First-principles data

[PBEsol on r2SCAN+rVV10 geometries] a shorted capacitor of polar (Pca21) Hf0.5Zr0.5O2 (111) between Pt(111) electrodes, 6 cation planes thick, ordered alloy, fcc Pt strained to fit the film, abrupt single-domain model, polarization counted from cubic fluorite, with 1/2 O removed and 1/2 N added for each outermost cation at its top interface, at the top electrode (remark: the same calculation in r2SCAN+rVV10 missed its lab check; an electrode reconstructed; includes any change in the interface's bonding): ΔφBn on switching P from pointing toward the electrode to pointing away from it = -0.12 eV
[DFT-r2SCAN] Zr in P63/mmc, interstitial F, most stable site, F next to 6 Zr: energy quantum of the softest of the three localised fluorine vibrations with the host held fixed = 35 meV, intermediate ħω of the three localized F modes in a rigid host lattice = 35 meV, highest vibrational mode energy ħω of F (host atoms fixed) = 36 meV
[r2SCAN on r2SCAN+rVV10 geometries] hydroxylated monoclinic HfO2(-111), with 2.3 terminal OH and 2.3 bridging OH per nm², Si atom (in H3OSi; bonded to 2 H and O, and to 2 O of the surface) of the adsorbed product of the step O-SiH2(NEt2)* + H2O → O-SiH2(OH)* + HNEt2 (earlier: SiH2(NEt2)2 binds at O-H and loses NEt2 as HNEt2), coverage 0.76 per nm² (remark: the product may have lower forms): ground-state partial charge on Si from Bader analysis = 3.01 e, Bader charge of Si with the core hole (hole charge included) = 2.70 e, number of electrons gained by the adsorbate on core-hole formation from Bader analysis, which overestimates the charge transfer = 0.49
[r2SCAN+rVV10//rev-vdW-DF2] reaction SiH3CH3* → CH3* + SiH3* on Si-terminated NbSi2(10-12) precovered with 7.8 CH3 per nm², periodic surface cell of 1.53 square nanometres (remark: the same calculation in rev-vdW-DF2 missed its lab check on clean surfaces' barriers; the surface itself rearranges; the barrier may be far too high, as the path may not begin at the reactant's lowest pose; the layer rearranges into a higher form than its reference, and a lower one may exist; may include a further rebuilding of the surface; only an estimate, as no saddle converged): intrinsic activation energy of the surface step, from the adsorbed reactant = 1.42 eV
[ωB97M-V//ωB97X-D3(BJ)] the gas-phase protolysis Ti(CH3O)2Cl2 + CH3OH → Ti(CH3O)3Cl + HCl: Eckart tunnelling factor κ at 100 °C for the highest TS = 1, Eckart tunnelling factor κ at 200 °C for the highest TS = 1, Eckart tunnelling factor κ at 300 °C for the highest TS = 1, Eckart tunnelling factor κ at 400 °C for the highest TS = 1
[binary-encounter-Bethe (BEB) theory on G0W0 levels//ωB97X-D3(BJ)] gaseous YI2(OH), name: hydroxodiiodoyttrium (remark: not checked against measurements): total electron-impact ionization cross section at 10 eV = 0.167 Å², total electron-impact ionization cross section at 12 eV = 2.41 Å², total electron-impact ionization cross section at 15 eV = 5.96 Å², total electron-impact ionization cross section at 20 eV = 10.3 Å², total electron-impact ionization cross section at 30 eV = 15.1 Å², total electron-impact ionization cross section at 50 eV = 17.8 Å²
[DFT-r2SCAN] As at the Σ19 symmetric tilt grain boundary of bcc Mo with boundary plane (116) and tilt axis [11̄0], area per solute atom of 0.61 nm² (remark: not checked against measurements): surface binding energy of the solute relative to a substitutional site in bulk Mo, negative for binding, at the most stable site on either fracture surface = -3.42 eV
[TASK] near-interface H interstitial at Al₂SiO₅ on GaN(0001), 3.3 Å inside the amorphous Al₂SiO₅ from interface 2, where it meets the N face (0001̄) of GaN, charge +1 geometry bonded to 1 O, charge -1 geometry bonded to 2 Al (remark: one site in one model; includes a wider rearrangement of the stack; not converged with the cell's size; the same calculation in HSE06 missed its lab check): U_eff (q = 0) = -4.19 eV
[HSE06 ΔSCF on r2SCAN geometries] In-Ga-Zn oxide (amorphous, 3:1:1 metal atomic ratio), O atom (neighbours In at 2.11 Å (which has 5 O), In at 2.16 Å (5 O), In at 2.26 Å (5 O), In at 2.52 Å (6 O)), defect-free, melt-quenched sample 8 (remark: not checked against measurements; a learned potential made the glass): XPS chemical shift ΔEb of the O 1s level relative to its mean in the defect-free film = 0.01 eV
[DD-PBE0 on HSE06 geometries] wurtzite zinc(II) oxide in P6₃mc, hexagonal, Pd_Zn, charge 0, spin 1, about Cs symmetry, nucleus: O with 4 Zn at 1.97 to 1.99 Å, 5.11 Å from the atom with the most spin, mean of 3 alike: isotropic hyperfine interaction with the oxygen-17 nucleus = -1.12 MHz, A_dip(¹⁷O) (A∥ = A_iso + 2A_dip) = -0.36 MHz, ¹⁷O CQ = 0.12 MHz, Voronoi spin population of the atom = 0.004 electrons
[HSE06 on r2SCAN geometries] BN in the cubic F-43m structure with 1.56% of the N atoms replaced by C (1.3×10²¹ cm⁻³), periodically repeated neutral impurity with 3m point symmetry, at the pure host's r2SCAN lattice constants, SOC not included (remark: not checked against measurements; another form is close in energy, and other methods may prefer it): percentage contribution of carbon to the conduction band minimum (CBM) = 0.5 %, minority-minus-majority spin splitting of the conduction band minimum (CBM) = 0.008 eV
[HSE06+D3(BJ)//r2SCAN+rVV10] adsorbed W monomer on the p(2×2) buckled-dimer phase of clean Ge(100), reactive adsorption included (remark: the same calculation in r2SCAN+rVV10 missed its lab check; may include a change of the surface itself; an atom lies within the surface; it reacts with the surface, and a lower structure may well be missing): single-atom adsorption strength relative to the gas-phase atom (higher = more strongly bound) = 6.23 eV
[DFT-HSE06] ordered Hf₀.₅Zr₀.₅O₂ in Cmmm, orthorhombic, Mn_Zr (remark: a charge may not be stable; the carriers may be the host's own; this method missed its lab check): maximum stable charge state = 3 e
[r2SCAN+rVV10//rev-vdW-DF2] reaction Ni(tmeda)Cl2* + Al* → Ni(tmeda)Cl* + AlCl* on Al/Ni-terminated NiAl(110) precovered with 12.2 Al per nm², 1.64 nm² cell, tmeda: tetramethylethylenediamine (remark: the same calculation in rev-vdW-DF2 missed its lab check on clean surfaces' barriers; an adsorbed state may be short-lived; it may split as it lands; the surface itself rearranges): activation energy Ea (reference: reactants adsorbed separately) = 0.52 eV
[DFT-r2SCAN] amorphous In-Ga mixed oxide with a molar In-to-Ga ratio of 1:2, O atom (bonded to 1 In and 2 Ga; 3.58 Å from the defect) at interstitial H (charge +1; as a hydroxyl; nearest metals Ga at 2.4 Å, Ga at 2.5 Å, In at 2.6 Å, Ga at 2.9 Å and In at 3.3 Å) (remark: not checked against measurements; a learned potential made the glass; includes a lasting rearrangement of the glass; without the cell's charged background, about 0.2 eV higher per unit of positive charge; with the core hole its sign may differ): ΔEB(O 1s, initial state) with respect to the pristine-film O average = 0.50 eV, defect-induced initial-state shift in the O 1s binding energy of the same atom = 0.22 eV
[r2SCAN ΔSCF on r2SCAN+rVV10 geometries] AlN(0001) with OH (θ = 3/4) and H₂O (θ = 1/4) coadsorbed on separate top-layer Al atoms, O atom (in C2H3O2; bonded to C, and to Al of the surface) of reacted acetic acid (split into C2H3O2 (on Al) and H (on O)), adsorbate coverage of 1.00 per nm² (remark: not checked against measurements; the slab has an unscreened polarization field; the surface is metastable, as it has a lower form; other products may be lower): O 1s binding energy shift relative to O bonded to C in gas-phase AcOH = -0.86 eV, initial-state contribution to the oxygen 1s chemical shift from oxygen bonded to carbon in AcOH vapour = 0.82 eV, final-state relaxation contribution to the O 1s chemical shift from oxygen bonded to carbon in the free AcOH molecule = -1.68 eV
[PBEsol on HSE06 geometries] 4H-SiC in P63mc, Al on Si's site next to Mg on Si's site, 4H polytype, charge -1, spin 1, on the hexagonal site of Si and the quasi-cubic site of Si, about Cs symmetry: integrated spin density summed over all Al sites = 0.02 electrons, integrated spin density summed over all C sites = 1.76 electrons, integrated spin density summed over all Mg sites = 0.10 electrons, integrated spin density summed over all Si sites = 0.12 electrons
[r2SCAN+rVV10] bare C54-TiSi2(001), C atom (bonded to 2 Si and 3 Ti of the surface) of reacted CF (split into C (on Si and Ti) and F (on Ti)), coverage 0.64 per nm² (remark: the thin slab distorts; the surface is metastable, as it has a lower form; other products may be lower): d_min(C_ads–Si_surf) = 1.77 angstrom, longest adsorbate–surface C–Si bond = 1.78 angstrom, d_min(C_ads–Ti_surf) = 2.25 angstrom, longest adsorbate–surface C–Ti bond = 2.47 angstrom, z coordinate relative to the highest non-hydrogen atom of the slab without adsorbate = 0.4 angstrom
[r2SCAN+rVV10] HBr adsorbed on zinc-blende ZnS(110), with one H2S for each top Zn, a third of them split into SH and H, coverage 0.82 per nm², intact (remark: at best metastable, as a reacted form is lower in r2SCAN+rVV10): E_def,surf = 0.08 eV, adsorbate contribution to the deformation energy = 0.09 eV, adsorbate-slab interaction energy, excluding deformation energies = -0.58 eV, non-local van der Waals contribution to the adsorption energy = -0.14 eV, zero-point energy change upon adsorption (ΔZPE) = 0.02 eV, harmonic wavenumber of the highest-frequency adsorbate mode = 1667 cm⁻¹
[r2SCAN ΔSCF on r2SCAN+rVV10 geometries] bare Ru(0001), Zr atom (bonded to H, 3 N and C, and to 2 Ru of the surface) of intact adsorbed ZrCp(NMe2)3, coverage 0.99 per nm² (remark: not checked against measurements; partly dissociated, with a bond stretched by over 18%; less sure for a transition metal in a compound): core-level Zr 3d5/2 binding-energy shift (relative to Zr bonded to 3 N and 5 C in gaseous ZrCp(NMe2)3, after adding the adsorbate-free surface's work function) = -0.47 eV, initial-state part of the Zr 3d5/2 shift (relative to Zr bonded to 3 N and 5 C in gaseous ZrCp(NMe2)3, after adding the adsorbate-free surface's work function) = 1.87 eV, final-state (screening) part of the Zr 3d5/2 shift (relative to Zr bonded to 3 N and 5 C in gaseous ZrCp(NMe2)3, after adding the adsorbate-free surface's work function) = -2.34 eV
[r2SCAN-D4//ωB97X-D3(BJ)] gas-phase dissociation Mo(C2Me2)(CO)5 → Mo(CO)5 + MeC≡CMe, C2Me2: 2-butyne (remark: not checked against measurements): BDE(0 K) = 1.13 eV
[DFT-r2SCAN] (B, Lu)-codoped w-AlN with B on 16.7% and Lu on 16.7% of cation sites, 0 GPa, one Al₃₂B₈Lu₈N₄₈ quasirandom supercell, spatially uniform +P to −P switching through P6_3/mmc (remark: not checked against measurements): polarization reversal barrier = 255.8 meV per formula unit, energy difference between the reversed and initial states at fixed dopant positions = -15.8 meV per formula unit, half the switched polarization along c = 123.2 μC/cm2
[r2SCAN on HSE06 geometries] tetragonal rutile stannic oxide, Hg_Sn, paramagnetic S = 1/2 center, net charge -1, roughly C2h geometry: integrated spin density summed over all Hg sites = 0.27 electrons, integrated spin density summed over all O sites = 0.72 electrons, integrated spin density summed over all Sn sites = 0.01 electrons
[HSE06 (relaxed in HSE06) + transition-state theory with r2SCAN prefactors] oxygen vacancy in amorphous indium–gallium–zinc oxide (In:Ga:Zn atomic ratio 2:3:1), 174-atom supercell, sample 4 (remark: a learned potential made the glass; not checked against measurements; corrected for the glass's own relaxation): log10 of the diffusion prefactor in cm²/s (charge +2, 100 to 400 °C) = -0.9